YbGaAlSe2S2 in P4
functional: DFT-r2SCAN
density: 5.02 g/cm³
energy above competing phases: 70 meV/atom
cohesive energy: 4.08 eV/atom

Co7Ge4 in P63/mmc
functional: DFT-r2SCAN
density: 9.02 g/cm³
energy above competing phases: 70 meV/atom
cohesive energy: 4.42 eV/atom
states at Fermi level: 0.45 per eV per atom

MgCd₂ZnTe₄ in I4̄
functional: DFT-r2SCAN
volume: 33 Å³ per atom

CsBa₁₆O₁₆ in Cmmm
functional: r²SCAN+rVV10
mean surface energy of the equilibrium shape: 0.18 J/m²
share of the equilibrium shape on its main form of face: 71 %
flatness of the equilibrium shape: 5.01
elongation of the equilibrium shape: 1.05
sphericity of the equilibrium shape: 0.59
formation energy of a 5 nm particle: -2.590 eV per atom

WPd₃ in P6₃/mmc
functional: DFT-r2SCAN
net magnetic moment: 0.0 μB per atom

Cu₄Al₃ in Cmcm
functional: DFT-r2SCAN
density: 6.28 g/cm³
energy above competing phases: 8 meV/atom
cohesive energy: 4.00 eV/atom
states at Fermi level: 0.21 per eV per atom
experiment: Cu4Al3 (ζ): density 5.6 g/cm³

Rb₂VSe₃ in Cmcm
functional: r²SCAN+rVV10
shear modulus: 10 GPa
Young's modulus: 25 GPa

CsWMoO₆F in P1
functional: r²SCAN+rVV10
volume: 16 Å³ per atom